Task: estimate the r2SCAN+rVV10 result for a surface Hf atom (bonded to 5 O, and to 2 F of the adsorbate; 0.8 Å below the adsorbate-free surface's top heavy atom) beside intact adsorbed WF6 on pristine monoclinic HfO₂(001) (θ = 0.95 nm⁻²) (remark: the surface is metastable, as it has a lower form; at best metastable, as a reacted form is lower; a bond of the surface opens).
Answer: min. Hf-O bond distance 1.92 angstrom, longest Hf-O bond distance 2.44 angstrom, length of the shortest hafnium–fluorine bond to the adsorbate 2.13 angstrom and longest Hf–F bond length to the adsorbate 2.36 angstrom